Computed values

- C10H4Br2N4S4 (P2_1/c), at a pressure of 1 GPa: rVV10 (remark: without LO-TO splitting) top optical phonon 3157 cm-1
- Co6FeNi (Cmmm): PET-OMat-S (machine-learned potential) (remark: without LO-TO splitting) top optical phonon 274 cm-1
- AuBiInNi3 (P-6m2): HSE (remark: without LO-TO splitting) top optical phonon 185 cm-1
- BiIn4Se3 (I4/mmm): PET-MAD-S 1.6 (machine-learned potential) (remark: without LO-TO splitting) top optical phonon 149 cm-1